Simulation summary

## hexagonal Pt3Zn (P-6m2)
HSEsol results
calculated band gap: 0.00 eV

## monoclinic ordered HfTa0.5Nb0.5S2Se2 (C2/m)
HISS results
calculated band gap: 0.00 eV

## PbZn3SeTe3 (Pmm2)
DD-r2SCANH results
calculated band gap: 1.64 eV

## tetragonal MgZr3Ti2 (P4/mmm)
DFT-r2SCAN results
calculated band gap: 0.00 eV

## 27R-silicon carbide, uniaxial strain ∥ [0001]: +2%, transverse dimensions constant
DD-r2SCANH results
calculated band gap: 3.19 eV
observed: unstrained SiC (6H, P63mc): band gap 3.0 eV (300 K)

## rhombohedral Cd7Se6Te (R3m)
r2SCAN+SOC results
calculated band gap: 0.16 eV

## orthorhombic CoCuAl2 (Cmme), fixed IrCuAl2 cell
DFT-HSE06 results
calculated band gap: 0.00 eV

## Ta2NbMoP4 (Pmm2)
SCAN results
calculated band gap: 0.00 eV